First-principles data

With r2SCAN+rVV10, we obtain for AgSr2Te3 (space group Cmcm, orthorhombic) a mean atomic volume of 33 Å³ per atom. With r2SCAN+rVV10, we obtain for NbFr5O4F2 (space group Amm2, orthorhombic) a mean atomic volume of 27 Å³ per atom.